DFT results

Within LDA, Zn₄Se₃Te (I4̄2m) is found to have an average electron effective mass of 0.08 m0.

HfPtSSe₃ (P3m1) was studied in SCAN, where its computed band gap equals 0.54 eV.

Within PBEsol, Cr₂SiMoC₄ (P3m1) (lattice fixed to that of Ti₂SiMoC₄) is found to have a mean density of states in a window of roughly ±0.2 eV centred on EF of 0.587 states/eV per atom, a spin polarisation of the electronic states near the Fermi level of 43.05 % and a largest on-site spin moment of 1.770 μB.

MgAu₃ intermetallic (I4/mmm) was studied in PBEsol+SOC, where its mean density of states in a window of roughly ±0.2 eV centred on EF equals 0.311 states/eV per atom and its ⟨vF⟩ equals 10.72 10⁵ m/s.

Within r²SCAN+rVV10, ZrSeTe (C2/m) (uniaxial [100] strain of -0.8%) is found to have a longest Se bond length in the first coordination shell of 2.688 angstrom and an average lateral strain of 0.160 %.

AlGaSe₅ (aluminum gallium selenide) (I4̄) (at a pressure of 1.5 GPa) was studied in r2SCAN, where its lowest optical phonon frequency at Γ (imaginary shown as negative) equals 93.70 cm^-1, its one-third of the trace of the high-frequency dielectric tensor equals 9.253, its n_avg (long-wavelength limit, mean over directions) equals 3.042 and its linear birefringence (e-ray index minus o-ray index) equals -0.690.

Within r²SCAN+D4, ZnAlInO₄ (zinc aluminum indium oxide) (Imma) is found to have a one-third of the trace of the high-frequency dielectric tensor of 3.716 and a n_avg (long-wavelength limit, mean over directions) of 1.928.

Within PBEsol, NiAgIn₄ intermetallic (P4/mmm) (remark: without LO-TO splitting) is found to have a top zone-centre optical mode of 190 cm^-1.

Within HSE06, CdZnSSe (P3m1) (-0.8% biaxial strain in the (0001) plane) is found to have a relative change in the (0001) interplanar spacing of 0.571 %.

Ba₂ZrTiSe₆ (barium zirconium titanium selenide) (Fm3̄m) was studied in PBEsol, where its incompressibility equals 66 GPa.

Within r2SCAN, palmierite-type Ba₃Nb₂O₈ (-2.4% biaxial strain in (0001), no Poisson relaxation) is found to have a lowest optical phonon frequency at Γ (imaginary shown as negative) of -36.50 cm^-1, a one-third of the trace of the high-frequency dielectric tensor of 3.663, a n_avg (long-wavelength limit, mean over directions) of 1.914 and a linear birefringence (e-ray index minus o-ray index) of 0.030.

Within TPSS, SrSn2Te3 (P-3m1) is found to have a volume per atom of 34.6 Å3/atom.